Calculations on the bcc Mo Σ19 (116)[1-10] symmetric tilt grain boundary containing Re (one impurity atom per 0.61 nm²) with RPBE (remark: only its sign in r2SCAN was checked against measurements) yield a free-surface minus interface segregation energy per solute atom (Rice-Wang, negative = embrittling), with the solute at its as-cleaved surface site of 0.59 eV.